crystal & symmetry & case & method & result & experiment \\
\hline
TbNi2Al3 & No. 191 & - & DFT (PBE) & cell parameter a 9.026 Å; unit-cell edge length c 4.073 Å & a = 8.93, c = 3.972 Å (HoNi2.6Ga2.4 type) \\
Heusler VFe$_2$Al & - & uniaxial [001] strain of -1.5% & DFT (PBEsol) & E$_{strained}$ − E$_{unstrained}$ 3.103 meV/atom; uniaxial stress σ (positive in tension) -5.972 GPa & - \\
monoclinic LaNbS$_4$ & #8 & pressurized to 1.5 GPa & PBE+D3(BJ) & V/N 21.1 Å3/atom & - \\
1T-SnSSe & - & - & PET-OMat-S+D3(BJ) (machine-learned potential) & VRH shear modulus G 19.90 GPa; Hill-averaged Young's modulus 50.23 GPa; elastic constant C$_{11}$ 112.8 GPa; elastic constant C$_{12}$ 31.56 GPa; elastic constant C$_{13}$ 16.43 GPa; elastic constant C$_{33}$ 30.31 GPa & - \\
monoclinic Li$_2$ScYS$_4$ & #12 & - & MACE-MPA-0 (machine-learned potential) & formation energy from the elements -1.81 eV per atom & - \\
hexagonal Ag$_3$Sn & #187 & pressurized to 5 GPa & WC & electronic DOS in a window of about ±0.2 eV centered on the Fermi energy 0.262 states/eV per atom; ⟨v$_F$⟩ 12.39 10⁵ m/s & - \\
orthorhombic W$_3$MoTe$_8$ & #25 & - & MACE-MPA-0+D3(BJ) (machine-learned potential) & VRH shear modulus G 26.71 GPa; Hill-averaged Young's modulus 67.02 GPa; ν$_H$ 0.254 & - \\
cubic MnCo & #221 & (111) plane strained biaxially by +3%, remaining dimensions unchanged & DFT-LDA & magnetic moment per atom 2.00 Bohr magnetons per atom & - \\
rhombohedral Sc$_2$In$_2$BN$_5$ & #160 & - & DFT (PBEsol) & formation energy from the elements -0.44 eV per atom & - \\
tetragonal Hg$_2$SSe & #115 & (001) in-plane biaxial strain of +1% & MACE-MPA-0 (machine-learned potential) & V/N 29.2 Å3/atom & - \\
IrCu5 & R-3m & at 1.5 GPa & DFT (PBE) & V/N 13.1 Å3/atom & - \\
orthorhombic Ba$_3$Ti$_2$SnO$_9$ & #65 & (001) in-plane biaxial strain of -2% & DFT (PBE) & V/N 13.2 Å3/atom & - \\